First-principles data

When the Ge1 Li3 Mg1 P3 (33-1) surface (Cc, #9) is calculated with r2SCAN (remark: may be polar), the γ_surf is 0.75 J m-2.